Simulation summary

interstitial H near the nitrided SiO$_{2}$/4H-SiC(11-20) interface, 1.4 Å deep in the amorphous SiO$_{2}$ measured from interface #1, number of bonds: 1 to N for charge +1 e, 1 to Si for charge -1 e by r²SCAN (remark: one site in one model; shallow levels aren't counted; its depth differs with its charge) => stable charge with the Fermi level at the VBM of 4H-SiC 1 e, stable charge with the Fermi level at the CBM of 4H-SiC -1 e